Simulation summary

Compound; Space group; Case; Functional; Remark; Ionization potential [eV]
ordered AgTe₀.₅SSe₀.₅; #36; (010) slab, 4.2 Å film; LDA; -; 5.31
CoBa₂B₂O₆; #12; (010) slab, 7.9 Å film; HSE06; not the ground state; 5.60